Nb,N-codoped polar orthorhombic ZrO2 (Pca2₁) with Nb on 3.12% of cation sites and N on 1.56% of anion sites, zero stress, one Zr31NbO63N SQS supercell, coherent switching path through the t-phase / DFT (LDA) (remark: the same calculation in r2SCAN+rVV10 missed its lab check; real films switch at far lower fields) / forward intrinsic coercive field (maximum-slope estimate from the switching path): 10.7 MV/cm / backward intrinsic coercive field (maximum-slope estimate from the switching path): 10.9 MV/cm
wurtzite-type GaN with ytterbium substituted on 33.3% of the cation sites, no applied stress, one quasirandom Ga32Yb16N48 supercell, single-domain homogeneous reversal by way of the h-BN-type structure / DFT (PBEsol) (remark: the same calculation in r2SCAN+rVV10 missed its lab check; real films switch at far lower fields) / forward intrinsic coercive field (maximum-slope estimate from the switching path): 20.5 MV/cm / backward intrinsic coercive field (maximum-slope estimate from the switching path): 20.5 MV/cm
polar orthorhombic (Pca21) ZrO2 with Zn on 6.25% of the cation sites and compensating vacancies on 3.12% of the O sites, stress-free, one SQS (Zr30Zn2O62), homogeneous switching, polar layers become spacers and spacers become polar / DFT (LDA) (remark: the same calculation in r2SCAN+rVV10 missed its lab check; real films switch at far lower fields) / forward intrinsic coercive field (maximum-slope estimate from the switching path): 9.2 MV/cm / backward intrinsic coercive field (maximum-slope estimate from the switching path): 4.2 MV/cm
polar orthorhombic (Pca21) ZrO2 with Sc on 6.25% of the cation sites and compensating vacancies on 1.56% of the O sites, (111) film at 0% biaxial strain, one quasi-random Zr30Sc2O63 cell, uniform polarization reversal with the polar and spacer layers swapping roles / DFT (r2SCAN) (remark: the same calculation in r2SCAN+rVV10 missed its lab check; real films switch at far lower fields) / forward intrinsic coercive field (maximum-slope estimate from the switching path): 8.5 MV/cm / backward intrinsic coercive field (maximum-slope estimate from the switching path): 6.9 MV/cm
wurtzite AlN with Mg on 4.17% of the cation sites and O on 4.17% of the anion sites, stress-free, one quasi-random Al46Mg2N46O2 cell, uniform polarization reversal through the layered hexagonal structure / r²SCAN+rVV10 (remark: this method missed its lab check; real films switch at far lower fields) / forward intrinsic coercive field (maximum-slope estimate from the switching path): 29.0 MV/cm / backward intrinsic coercive field (maximum-slope estimate from the switching path): 29.0 MV/cm
Gd–Sc co-doped polar o-phase Hf0.5Zr0.5O2 (Pca2_1) with Gd on 3.12% and Sc on 3.12% of cation sites, compensated by vacancies on 1.56% of O sites, stress-free, one SQS (Hf15Zr15GdScO63), homogeneous switching, polar layers become spacers and spacers become polar / r²SCAN+rVV10 (remark: this method missed its lab check; another path to the same state is lower; real films switch at far lower fields) / forward intrinsic coercive field (maximum-slope estimate from the switching path): 16.2 MV/cm / backward intrinsic coercive field (maximum-slope estimate from the switching path): 13.4 MV/cm
wurtzite-type AlN with gallium substituted on 33.3% of the cation sites, no applied stress, one quasirandom Al32Ga16N48 supercell, single-domain homogeneous reversal by way of the h-BN-type structure / DFT (LDA) (remark: the same calculation in r2SCAN+rVV10 missed its lab check; real films switch at far lower fields) / forward intrinsic coercive field (maximum-slope estimate from the switching path): 37.2 MV/cm / backward intrinsic coercive field (maximum-slope estimate from the switching path): 37.2 MV/cm
polar orthorhombic (Pca21) ZrO2, (001) film at +3% biaxial strain, uniform polarization reversal with oxygen crossing the cation planes, through Pbcm / DFT (LDA) (remark: the same calculation in r2SCAN+rVV10 missed its lab check; real films switch at far lower fields) / forward intrinsic coercive field (maximum-slope estimate from the switching path): 12.7 MV/cm / backward intrinsic coercive field (maximum-slope estimate from the switching path): 12.7 MV/cm
Pca2₁ ZrO2 with 6.25% Ce on the cation sites, zero stress, one Zr30Ce2O64 SQS supercell, coherent switching path through the t-phase / DFT (LDA) (remark: the same calculation in r2SCAN+rVV10 missed its lab check; real films switch at far lower fields) / forward intrinsic coercive field (maximum-slope estimate from the switching path): 8.4 MV/cm / backward intrinsic coercive field (maximum-slope estimate from the switching path): 8.0 MV/cm
polar orthorhombic (Pca21) Hf0.5Zr0.5O2 with La on 6.25% of the cation sites and compensating vacancies on 1.56% of the O sites, (111) film, +1% biaxial strain, Hf15Zr15La2O63 SQS cell, homogeneous polarization switching via Pbcm with O crossing the cation planes / r²SCAN+rVV10 (remark: this method missed its lab check; real films switch at far lower fields) / forward intrinsic coercive field (maximum-slope estimate from the switching path): 17.4 MV/cm / backward intrinsic coercive field (maximum-slope estimate from the switching path): 16.0 MV/cm
polar orthorhombic ZrO2 (Pca21) with clustered Ce dopants on 12.5% of the cation sites, polarization flipped uniformly in a stress-free Zr28Ce4O64 cell, polar layers and nonpolar spacers trading roles / DFT (PBEsol) (remark: the same calculation in r2SCAN+rVV10 missed its lab check; real films switch at far lower fields) / forward intrinsic coercive field (maximum-slope estimate from the switching path): 6.4 MV/cm / backward intrinsic coercive field (maximum-slope estimate from the switching path): 4.1 MV/cm
polar orthorhombic (Pca21) ZrO2 with Ga on 6.25% of the cation sites and Ta on 6.25% of the cation sites, zero stress, one Zr28Ga2Ta2O64 SQS supercell, coherent switching path through the t-phase / DFT (PBEsol) (remark: the same calculation in r2SCAN+rVV10 missed its lab check; real films switch at far lower fields) / forward intrinsic coercive field (maximum-slope estimate from the switching path): 5.3 MV/cm / backward intrinsic coercive field (maximum-slope estimate from the switching path): 7.5 MV/cm
wurtzite AlN alloyed with Mg at 2.08% of the metal sites and O at 2.08% of the non-metal sites, no applied stress, one quasirandom Al47MgN47O supercell, single-domain homogeneous reversal by way of the h-BN-type structure / DFT (r2SCAN) (remark: the same calculation in r2SCAN+rVV10 missed its lab check; real films switch at far lower fields) / forward intrinsic coercive field (maximum-slope estimate from the switching path): 31.2 MV/cm / backward intrinsic coercive field (maximum-slope estimate from the switching path): 31.2 MV/cm
polar orthorhombic (Pca21) ZrO2 with Gd on 6.25% of the cation sites and compensating vacancies on 1.56% of the O sites, (001) film, +2% biaxial strain, Zr30Gd2O63 SQS cell, homogeneous polarization switching with polar and spacer layers interchanged / DFT (r2SCAN) (remark: the same calculation in r2SCAN+rVV10 missed its lab check; real films switch at far lower fields) / forward intrinsic coercive field (maximum-slope estimate from the switching path): 22.1 MV/cm / backward intrinsic coercive field (maximum-slope estimate from the switching path): 20.3 MV/cm
polar orthorhombic (Pca21) ZrO2 with Sn on 3.12% of the cation sites, stress-free, one quasi-random Zr31SnO64 cell, uniform polarization reversal with oxygen crossing the cation planes, through Pbcm / DFT (LDA) (remark: the same calculation in r2SCAN+rVV10 missed its lab check; real films switch at far lower fields) / forward intrinsic coercive field (maximum-slope estimate from the switching path): 14.1 MV/cm / backward intrinsic coercive field (maximum-slope estimate from the switching path): 14.1 MV/cm
polar orthorhombic (Pca21) HfO2 with Y on 12.5% of the cation sites and compensating vacancies on 3.12% of the O sites, unstressed, one Hf28Y4O62 SQS, uniform polarization inversion, SA-type oxygen displacement across the cation planes, Pbcm structure on the path / DFT (LDA) (remark: the same calculation in r2SCAN+rVV10 missed its lab check; real films switch at far lower fields) / forward intrinsic coercive field (maximum-slope estimate from the switching path): 23.1 MV/cm / backward intrinsic coercive field (maximum-slope estimate from the switching path): 29.6 MV/cm
polar orthorhombic (Pca21) HfO2 with Pb on 9.38% of the cation sites and compensating vacancies on 4.69% of the O sites, stress-free, one quasi-random Hf29Pb3O61 cell, uniform polarization reversal with oxygen crossing the cation planes, through Pbcm / DFT (PBEsol) (remark: the same calculation in r2SCAN+rVV10 missed its lab check; real films switch at far lower fields) / forward intrinsic coercive field (maximum-slope estimate from the switching path): 16.5 MV/cm / backward intrinsic coercive field (maximum-slope estimate from the switching path): 18.3 MV/cm
Al–Ce co-doped polar o-phase ZrO2 (Pca2_1) with Al on 6.25% and Ce on 3.12% of cation sites, compensated by vacancies on 1.56% of O sites, unstressed, one Zr29Al2CeO63 SQS, uniform polarization inversion, SA-type oxygen displacement across the cation planes, Pbcm structure on the path / r²SCAN+rVV10 (remark: this method missed its lab check; real films switch at far lower fields) / forward intrinsic coercive field (maximum-slope estimate from the switching path): 13.8 MV/cm / backward intrinsic coercive field (maximum-slope estimate from the switching path): 13.0 MV/cm
wurtzite AlN alloyed with Hf at 8.33% of the metal sites and C at 8.33% of the non-metal sites, no applied stress, one quasirandom Al44Hf4C4N44 supercell, single-domain homogeneous reversal by way of the h-BN-type structure / DFT (r2SCAN) (remark: the same calculation in r2SCAN+rVV10 missed its lab check; real films switch at far lower fields) / forward intrinsic coercive field (maximum-slope estimate from the switching path): 26.8 MV/cm / backward intrinsic coercive field (maximum-slope estimate from the switching path): 24.2 MV/cm
HfO2, polar orthorhombic Pca21 structure, O sublattice 1.56% vacant with no charge compensation, (001) film at -2% biaxial strain, Hf32O63 cell, uniform polarization reversal with oxygen crossing the cation planes, through Pbcm / DFT (PBEsol) (remark: the same calculation in r2SCAN+rVV10 missed its lab check; real films switch at far lower fields) / forward intrinsic coercive field (maximum-slope estimate from the switching path): 21.7 MV/cm / backward intrinsic coercive field (maximum-slope estimate from the switching path): 21.9 MV/cm
wurtzite GaN with Sc on 25% of the cation sites, stress-free, one quasi-random Ga36Sc12N48 cell, uniform polarization reversal through the layered hexagonal structure / DFT (LDA) (remark: the same calculation in r2SCAN+rVV10 missed its lab check; real films switch at far lower fields) / forward intrinsic coercive field (maximum-slope estimate from the switching path): 24.3 MV/cm / backward intrinsic coercive field (maximum-slope estimate from the switching path): 24.1 MV/cm
La,F-codoped polar orthorhombic HfO2 (Pca2₁) with La on 3.12% of cation sites and F on 1.56% of anion sites, stress-free, one SQS (Hf31LaO63F), homogeneous switching, polar layers become spacers and spacers become polar / DFT (r2SCAN) (remark: the same calculation in r2SCAN+rVV10 missed its lab check; real films switch at far lower fields) / forward intrinsic coercive field (maximum-slope estimate from the switching path): 16.9 MV/cm / backward intrinsic coercive field (maximum-slope estimate from the switching path): 15.3 MV/cm
polar orthorhombic (Pca21) HfO2 with Gd on 6.25% of the cation sites and Ta on 6.25% of the cation sites, stress-free, one SQS (Hf28Gd2Ta2O64), homogeneous switching, polar layers become spacers and spacers become polar / r²SCAN+rVV10 (remark: this method missed its lab check; another path to the same state is lower; real films switch at far lower fields) / forward intrinsic coercive field (maximum-slope estimate from the switching path): 14.7 MV/cm / backward intrinsic coercive field (maximum-slope estimate from the switching path): 15.0 MV/cm
wurtzite Al0.67Sc0.33N with Ga on 16.7% of the cation sites, (0001) film at 0% biaxial strain, one quasi-random Al24Sc16Ga8N48 cell, uniform polarization reversal through the layered hexagonal structure / DFT (LDA) (remark: the same calculation in r2SCAN+rVV10 missed its lab check; real films switch at far lower fields) / forward intrinsic coercive field (maximum-slope estimate from the switching path): 21.1 MV/cm / backward intrinsic coercive field (maximum-slope estimate from the switching path): 21.1 MV/cm
polar orthorhombic (Pca21) Hf0.5Zr0.5O2 with Gd on 6.25% of the cation sites and compensating vacancies on 1.56% of the O sites, zero stress, one Hf15Zr15Gd2O63 SQS supercell, coherent switching path through the t-phase / DFT (LDA) (remark: the same calculation in r2SCAN+rVV10 missed its lab check; the tetragonal structure is distorted; real films switch at far lower fields) / forward intrinsic coercive field (maximum-slope estimate from the switching path): 9.6 MV/cm / backward intrinsic coercive field (maximum-slope estimate from the switching path): 7.2 MV/cm
polar orthorhombic (Pca21) ZrO2 with Co on 6.25% of the cation sites and compensating vacancies on 3.12% of the O sites, zero stress, one Zr30Co2O62 SQS supercell, coherent switching path through the t-phase / DFT (LDA) (remark: the same calculation in r2SCAN+rVV10 missed its lab check; probably an upper bound; real films switch at far lower fields) / forward intrinsic coercive field (maximum-slope estimate from the switching path): 6.5 MV/cm / backward intrinsic coercive field (maximum-slope estimate from the switching path): 6.0 MV/cm
polar orthorhombic (Pca21) Hf0.5Zr0.5O2 with Gd on 6.25% of the cation sites and Ta on 6.25% of the cation sites, unstressed, one Hf14Zr14Gd2Ta2O64 SQS, uniform polarization inversion, SA-type oxygen displacement across the cation planes, Pbcm structure on the path / DFT (r2SCAN) (remark: the same calculation in r2SCAN+rVV10 missed its lab check; real films switch at far lower fields) / forward intrinsic coercive field (maximum-slope estimate from the switching path): 16.8 MV/cm / backward intrinsic coercive field (maximum-slope estimate from the switching path): 16.5 MV/cm
wurtzite ZnO with a Mg cation site fraction of 25% and every dopant column along c fully occupied, zero stress, Zn36Mg12O48 supercell, homogeneous polarization switching via the layered hexagonal phase / r²SCAN+rVV10 (remark: this method missed its lab check; real films switch at far lower fields) / forward intrinsic coercive field (maximum-slope estimate from the switching path): 14.6 MV/cm / backward intrinsic coercive field (maximum-slope estimate from the switching path): 14.6 MV/cm
polar orthorhombic (Pca21) Hf0.5Zr0.5O2 with Cr on 6.25% of the cation sites and compensating vacancies on 1.56% of the O sites, stress-free, one SQS (Hf15Zr15Cr2O63), homogeneous switching, polar layers become spacers and spacers become polar / r²SCAN+rVV10 (remark: this method missed its lab check; another path to the same state is lower; real films switch at far lower fields) / forward intrinsic coercive field (maximum-slope estimate from the switching path): 14.7 MV/cm / backward intrinsic coercive field (maximum-slope estimate from the switching path): 9.1 MV/cm
wurtzite AlN with Zn on 8.33% of the cation sites and Si on 8.33% of the cation sites, (0001) film at -3% biaxial strain, one quasi-random Al40Zn4Si4N48 cell, uniform polarization reversal through the layered hexagonal structure / DFT (LDA) (remark: the same calculation in r2SCAN+rVV10 missed its lab check; real films switch at far lower fields) / forward intrinsic coercive field (maximum-slope estimate from the switching path): 53.4 MV/cm / backward intrinsic coercive field (maximum-slope estimate from the switching path): 54.3 MV/cm
polar orthorhombic (Pca21) HfO2 with Al on 3.12% of the cation sites and Ta on 3.12% of the cation sites, unstressed, one Hf30AlTaO64 SQS, uniform polarization inversion, SA-type oxygen displacement across the cation planes, Pbcm structure on the path / DFT (LDA) (remark: the same calculation in r2SCAN+rVV10 missed its lab check; real films switch at far lower fields) / forward intrinsic coercive field (maximum-slope estimate from the switching path): 17.4 MV/cm / backward intrinsic coercive field (maximum-slope estimate from the switching path): 16.5 MV/cm
wurtzite-type Al0.83Sc0.17N with lanthanum substituted on 16.7% of the cation sites, no applied stress, one quasirandom Al32Sc8La8N48 supercell, single-domain homogeneous reversal by way of the h-BN-type structure / DFT (LDA) (remark: the same calculation in r2SCAN+rVV10 missed its lab check; real films switch at far lower fields) / forward intrinsic coercive field (maximum-slope estimate from the switching path): 19.4 MV/cm / backward intrinsic coercive field (maximum-slope estimate from the switching path): 29.2 MV/cm